Computed values

With PBEsol, we obtain for Si_C (site 1 of 2) in W₄V₃C₂N₅ in #156 (25% Si-doped) a density of states N(E) averaged over approximately E_F ± 0.4 eV of 0.367 states/eV per atom.
With HSE03, we obtain for Au_Zn in Sn₃ZnZr₅ in #193 (substituted fraction x = 1/4) a density of states N(E) averaged over approximately E_F ± 0.4 eV of 0.634 states/eV per atom.
With PBEsol, we obtain for SnY₂C in #166 a wavenumber of the lowest-lying optical phonon at the Brillouin zone centre (negative if imaginary) of 78.42 cm^-1.
With MACE-MPA-0 (machine-learned potential), we obtain for ordered SrTe₀.₇₅Se₁.₂₅ in #1 a V/N of 32.7 A^3/atom.
Calculations on neutral V_Cu in Cu₃YO₄ in #223 (periodic cell with 32 atoms) with r2SCAN yield a mean outward relaxation of the nearest neighbours around the defect of 0.179 angstrom and a maximum change in position of a host atom of 0.179 angstrom.
With PBEsol, we obtain for a (112̄0)-oriented surface of BiSnCuAu in #156 (6.5 Å thick film) a surface energy of 0.74 J/m^2.
Calculations on the (100) surface of Y3InS in Cmcm (7.8 Å film) with PBEsol yield a workfunction of 3.00 eV.
With r²SCAN+D4, we obtain for In3Al2P4Sb in R3m (remark: doubtful: it includes the strain energy of another functional's geometry) a formation energy from the elements of -0.38 eV per atom.
With MACE-MPA-0 (machine-learned potential), we obtain for neutral V_Ga in Ga₂CdSiO₆ in #164 (pure-element reservoirs, 40-atom supercell) a formation energy of 7.41 eV.
Calculations on neutral As_Cu (9-fold site) in Cu₈CaAs₄ in #87 (pure-element reservoirs, 26-atom supercell) with vdW-DF2 (remark: doubtful: it includes the strain energy of another functional's geometry) yield a formation energy of 1.75 eV.
Calculations on the (010) surface of FeCo5Al6 in Cmmm (6.0 Å film) with r²SCAN+rVV10 yield a surface energy of 2.64 J/m^2.
Calculations on the (11-20) surface of CsLiTlBi in R3m (7.3 Å film) with HSE12 yield a theoretical E_g of 0.91 eV.
With HSE12s, we obtain for a (100)-oriented surface of ZnCuMg₄ in #97 (9.8 Å thick film) (remark: doubtful) a density of states N(E) averaged over approximately E_F ± 0.2 eV of 0.433 states/eV per atom.
With PBEsol, we obtain for a (100)-oriented surface of AgNa₂AsS₄ in #82 (3.5 Å thick film) an ionization potential of 6.02 eV.
With N12-SX, we obtain for CdRb₂K₂P₂ in #160 a mixing enthalpy with respect to R3̄m Rb₄CdP₂ and R3̄m K₄CdP₂ of 7.445 meV per atom.
Calculations on a (101̄0)-oriented surface of Cu₇Ni₂ in #162 (15.0 Å thick film) with LDA yield a theoretical E_g of 0.00 eV.
Calculations on Zr₄Y₃LaO₁₄ in #166 with PBEsol yield an effective mass of electrons of 0.73 m₀.
With WC, we obtain for neutral Ni_Ga in GaNi₂Ca in #194 (pure-element reservoirs, 32-atom supercell) (remark: doubtful: it includes the strain energy of another functional's geometry) a formation energy of 1.25 eV.
With r2SCAN, we obtain for a neutral As-on-Zn antisite in La2CdZnAs2O2 in P-4m2 (32-atom cell) (remark: doubtful: the moment doesn't fit the electron count, so bands are partly filled on this k-mesh) a net μ_spin per cell of 0.778 μB and a largest atomic spin magnetic moment of 0.247 μB.
Calculations on a (010)-oriented surface of ordered Mg₀.₅Cd₀.₅S in #8 (4.1 Å thick film) with PBEsol yield a surface energy of 0.46 J/m^2.
Calculations on ordered Sr₀.₅Ca₀.₅N₂ in #5 with r²SCAN+SOC (remark: doubtful: it includes the strain energy of another functional's geometry) yield a formation energy from the elements of -0.61 eV per atom.
Calculations on Ru_Fe (site 1 of 3) in Ga₃Fe₅ in #65 (5% Ru-doped) with r2SCAN yield a density of states N(E) averaged over approximately E_F ± 0.4 eV of 0.504 states/eV per atom, a spin polarization near the Fermi level of -32.60 %, a net μ_spin per cell of 50.93 μB and a largest atomic spin magnetic moment of 2.821 μB.
Calculations on a (101) film of Mg4GaSn (about 11 Å thick ({111} on the underlying cubic axes), with Cd for the outermost Mg) with PBEsol (remark: doubtful) yield a density of states N(E) averaged over approximately E_F ± 0.2 eV of 0.422 states/eV per atom.
With PET-OMAD-S (machine-learned potential), we obtain for GaSrSb in #62 (remark: without LO-TO splitting) an ω_max(Γ) of 193 cm^-1.
Calculations on neutral Al_As (site 1 of 6) in Al₅In₂As₆Sb in #8 (pure-element reservoirs, 42-atom supercell) with PBEsol (remark: doubtful) yield a formation energy of 3.33 eV.
Calculations on Na6Np2O7N in P1 (far pair) with r2SCAN yield a net μ_spin per cell of 6 μB and a largest atomic spin magnetic moment of 1.999 μB.
Calculations on P substituting for O (site 2 of 4) in CaTiGe2O7 in C2 (1 in 21) with HSE06 yield a theoretical max. energy gap near E_F of 1.996 eV, a theoretical E_gap (HOMO-LUMO) of 1.996 eV, a net μ_spin per cell of 1 μB and a largest atomic spin magnetic moment of 0.389 μB.
Calculations on Sn₆Ta₆La in #191 with HSE12 yield a density of states N(E) averaged over approximately E_F ± 0.4 eV of 0.228 states/eV per atom.
Calculations on NiCr₃NbTa in #10 with HSE06 yield a density of states N(E) averaged over approximately E_F ± 0.4 eV of 0.911 states/eV per atom.
Calculations on the (100) surface of WSi2C3 in I-4m2 (9.3 Å film) with rMS-RPBEl (remark: doubtful: it includes the strain energy of another functional's geometry) yield a surface energy of 1.61 J/m^2.
Calculations on rock-salt BiGd with MS-B86bl (remark: doubtful) yield a spin polarization near the Fermi level of 22.55 %.
With HSE06, we obtain for a (112̄0)-oriented surface of Sn₂Pb₃Se₅ in #166 (6.4 Å thick film) an ionization potential of 4.33 eV.